Calculated properties

formula & space group & functional & formation energy referenced to the Fm-3m phases of PdIn2 and NiIn2 [meV atom⁻¹] \\
\hline
In8PdNi3 & Pm-3m & LDA & 3.442 \\
NiPd3In8 & Pm-3m & SCAN+rVV10 & 2.889 \\